DFT results

Calculations on an Al atom (bonded to C, and to 2 O of the surface) of intact adsorbed AlMe on hydroxylated α-Al2O3(0001) termination with 15.3 μ-OH/nm² (coverage 0.73 × 10¹⁴ cm⁻²) with PBEsol ΔSCF on r2SCAN+rVV10 geometries (remark: its lab check passed, but had no case like this; its calibration, in a metal, may not carry over; at best metastable, as a reacted form is lower; a bond of the surface opens) yield an Al 2p3/2 core ionization energy (relative to the vacuum level of the surface with no adsorbate, calibrated using one experimental peak) of 76.12 eV.